DFT results

According to PBEsol, Si: the Si(001) surface with 1 C, 1 O and 2 H added, and 1 Si removed, structure 103e7a has a net change in energy since the start of 0.00 eV.
At the PBEsol level, Al2O3: α-Al2O3 with 1 C and 1 H added, and 1 Al and 2 O removed, in charge state +2, structure 895871 shows a net change in energy since the start of 0.03 eV.
At the r²SCAN level, SiO2: α-quartz with 1 O and 3 H added, and 1 Si removed, structure ae33c9 shows a net change in energy since the start of -11.61 eV.
At the r²SCAN level, BN: monolayer hexagonal BN with 1 Al and 4 C added, and 1 B removed, structure e04f4b shows a net change in energy since the start of -8.41 eV.
According to PBEsol, HfO2: monoclinic HfO2 with 1 F and 2 H added, and 1 O removed, in charge state +1, structure 3a0e9e has a net change in energy since the start of 0.05 eV.
At the PBEsol level, SiC: 4H-SiC with 1 O added, and 2 C and 1 Si removed, in charge state +2, structure 037074 shows a net change in energy since the start of -2.31 eV.
According to PBEsol, ZrO2: monoclinic ZrO2 with 1 Nb added, and 2 O and 1 Zr removed, in charge state +2, structure 3fd31a has a net change in energy since the start of 0.02 eV.
At the PBEsol level, GaN: GaN with 1 In, 2 N and 1 Si added, and 2 Ga removed, in charge state +1, structure 7dfaa6 shows a net change in energy since the start of -0.60 eV.
According to r²SCAN, MoSe2: monolayer MoSe2 with 3 H added and 2 Se removed, structure 81dd48 has a net change in energy since the start of -0.20 eV.
According to PBEsol, WSe2: monolayer WSe2 with 1 Au, 1 F and 2 W added, and 3 Se removed, structure b8e10c has a net change in energy since the start of -4.83 eV.
According to r²SCAN, TiN: the TiN(001) surface with 1 Al and 2 H added, structure ab9d4a has a net change in energy since the start of -1.38 eV.
According to PBEsol, C: diamond with 1 Si added and 2 C removed, structure 154912 has a net change in energy since the start of -4.62 eV.
According to PBEsol, Ge: germanium with 3 O added, structure 7653d3 has a net change in energy since the start of -0.26 eV.
According to r²SCAN, In2O3: In2O3 with 1 N, 2 O and 1 H added, structure 66b48b has a net change in energy since the start of -0.12 eV.
At the PBEsol level, MgO: MgO with 1 B and 1 N added, and 2 Mg and 1 O removed, in charge state −2, structure 5040e5 shows a net change in energy since the start of 0.55 eV.
According to PBEsol, GaAs: the GaAs(110) surface with 1 O, 1 S and 2 H added, structure c2fa44 has a net change in energy since the start of -1.68 eV.